DFT results

At the r2SCAN+SOC level, ZnScInSe3 in Cmcm shows a spin splitting ΔEVB of 0.00 meV, a k-linear spin-splitting coefficient of the valence band of 0.00 eV Å, a conduction-electron spin splitting of 0.00 meV and a spin-splitting strength α in the conduction band of 0.00 eV Å.